{"formula": "SrIr2Sb2", "sg": "P4/nmm", "xc": "r²SCAN", "magnetisation μ_0M [T]": 0.028, "spin polarization at the Fermi level [%]": 23}
{"formula": "FeIrCuGa", "sg": "F-43m", "xc": "r²SCAN", "magnetisation μ_0M [T]": 0.70, "spin polarization at the Fermi level [%]": -29}